Q: What does r²SCAN with HSE06 band edges give for interstitial Ge in Sn3GeO8 in Immm (in the growth that favours it most) (remark: further charges may be stable)?
A: The defect formation energy at the valence band maximum (q = +1) is -0.16 eV.

Task: estimate the r²SCAN with HSE06 band edges result for interstitial S in AgCu2PS4 in I-42m (in the growth that favours it most).
Answer: defect formation energy at the valence band maximum (q = -1) 4.24 eV

Q: What does r²SCAN with HSE06 band edges give for a Mn_Si center in orthorhombic BaSi6ON8 in Imm2, no. 44 (crystallographic site 8e at (0.2, 0.34, 0.97), synthesis conditions most favoring the defect)?
A: The defect formation energy at the valence band maximum (q = +1) is 0.66 eV.

Q: What does r²SCAN with HSE06 band edges give for Cl on F's site in BaSF in C2/m (in the growth that favours it most) (remark: further charges may be stable)?
A: The defect formation energy at the valence band maximum (q = 0) is 1.08 eV.

Task: estimate the r²SCAN with HSE06 band edges result for a Pm_Sn center in tetragonal TiSn2O4 in P42/mbc, no. 135 (in the growth regime where the defect forms most readily) (remark: further charges may be stable).
Answer: defect formation energy at the valence band maximum (q = +1) 0.35 eV

Task: estimate the r²SCAN with HSE06 band edges result for Mn on As's site in PbAs2O6 in P-31m (in the growth that favours it most) (remark: further charges may be stable).
Answer: defect formation energy at the valence band maximum (q = 0) 1.30 eV

Task: estimate the r²SCAN+rVV10 with HSE06 band edges result for a F_Se center in rhombohedral ordered GeTe0.25Se0.75 in R3m, no. 160 (in the growth regime where the defect forms most readily) (remark: further charges may be stable).
Answer: defect formation energy at the valence band maximum (q = +1) 1.48 eV and defect formation energy at the valence band maximum (q = 0) 1.84 eV

Task: estimate the r²SCAN+rVV10 with HSE06 band edges result for a Mn_Al center in cubic ordered AlSb0.25As0.75 in P-43m, no. 215 (in the growth regime where the defect forms most readily).
Answer: defect formation energy at the valence band maximum (q = +1) 1.25 eV and defect formation energy at the valence band maximum (q = 0) 1.22 eV

Q: What does r²SCAN with HSE06 band edges give for Ba on Sr's site in Ba3SrO4 in Cmmm (in the growth that favours it most) (remark: Its formation energy is below zero at every Fermi level, so either the crystal takes up this defect in bulk, or a competing phase that would limit it isn't listed)?
A: The defect formation energy at the valence band maximum (q = +1) is -0.41 eV and the defect formation energy at the valence band maximum (q = 0) is -0.19 eV.

Q: What does r²SCAN with HSE06 band edges give for a V_N center in rhombohedral Ba2NH in R-3m, no. 166 (in the growth regime where the defect forms most readily) (remark: further charges may be stable)?
A: The defect formation energy at the valence band maximum (q = +1) is -1.22 eV.

Q: What does r²SCAN with HSE06 band edges give for a Vac_N center in orthorhombic Ba2VN3 in Cmce, no. 64 (Wyckoff position 8f (0, 0.1, 0.37), at the chemical potential limit most favorable to the defect) (remark: further charges may be stable)?
A: The defect formation energy at the valence band maximum (q = 0) is 1.05 eV.

Task: estimate the r²SCAN with HSE06 band edges result for Cl on O's site in Sr4Cu2O7 in P21/c (site 4e at 0.31 0.73 0.19, in equilibrium with the phases into which the crystal would decompose) (remark: further charges may be stable).
Answer: defect formation energy at the valence band maximum (q = +1) 0.36 eV